Calculated properties

r²SCAN+D4 run on 1T-GeTe2 (space group P-3m1) finished: crystallographic density D_x = 6.35 g/cm3, energy above the convex hull of competing phases = 135 meV per atom, density of states at the Fermi level = 0.61 per eV per atom
r²SCAN+rVV10 run on GeTaS4 (space group P3m1) finished: crystallographic density D_x = 5.36 g/cm3, energy above the convex hull of competing phases = 63 meV per atom, cohesive energy E_c = 4.86 eV per atom, density of states at the Fermi level = 0.30 per eV per atom
DFT-r2SCAN run on CaAcSi (space group P63/mmc) finished: crystallographic density D_x = 5.52 g/cm3, energy above the convex hull of competing phases = 195 meV per atom, cohesive energy E_c = 3.81 eV per atom, density of states at the Fermi level = 0.63 per eV per atom
DFT-r2SCAN run on Sn3Ni4Zr3 (space group P3m1, trigonal) finished: crystallographic density D_x = 8.14 g/cm3, cohesive energy E_c = 5.17 eV per atom, density of states at the Fermi level = 0.332 per eV per atom
DFT-r2SCAN run on Cu3Y2CaSi3 (space group P3m1, trigonal) finished: crystallographic density D_x = 4.75 g/cm3, energy above the convex hull of competing phases = 10 meV per atom, cohesive energy E_c = 4.64 eV per atom, density of states at the Fermi level = 0.32 per eV per atom
DFT-r2SCAN run on Si7P6S2 (space group P2/m, monoclinic) finished: crystallographic density D_x = 2.06 g/cm3, energy above the convex hull of competing phases = 13 meV per atom, cohesive energy E_c = 4.21 eV per atom
DFT-r2SCAN run on ilmenite BiNaO3 finished: crystallographic density D_x = 6.51 g/cm3, energy above the convex hull of competing phases = -19 meV per atom, cohesive energy E_c = 3.63 eV per atom [experiment: density = 6.5 g/cm³ (given as relative density)]
DFT-PBE run on Sn2Ag2Ba (space group I4/mmm, tetragonal) finished: crystallographic density D_x = 7.09 g/cm3, energy above the convex hull of competing phases = -22 meV per atom, cohesive energy E_c = 3.06 eV per atom, density of states at the Fermi level = 0.37 per eV per atom [experiment: density = 7.47 g/cm³ (ThCr2Si2 type, X-ray density, X-ray diffraction)]
DFT-r2SCAN run on InPt2Sr2 (space group C2/c, monoclinic) finished: crystallographic density D_x = 8.97 g/cm3, energy above the convex hull of competing phases = -30 meV per atom, cohesive energy E_c = 4.38 eV per atom, density of states at the Fermi level = 0.34 per eV per atom
DFT-r2SCAN run on GdOBr (space group P-6m2) finished: crystallographic density D_x = 6.93 g/cm3, energy above the convex hull of competing phases = 226 meV per atom, cohesive energy E_c = 5.68 eV per atom
DFT-r2SCAN run on LaBiO2Cl2 (space group P21/m) finished: crystallographic density D_x = 6.40 g/cm3, energy above the convex hull of competing phases = -12 meV per atom, cohesive energy E_c = 4.89 eV per atom
DFT-r2SCAN run on Pd7Rh6Ac4 (space group Im-3m, cubic) finished: crystallographic density D_x = 11.39 g/cm3, energy above the convex hull of competing phases = 125 meV per atom, cohesive energy E_c = 4.91 eV per atom, density of states at the Fermi level = 0.94 per eV per atom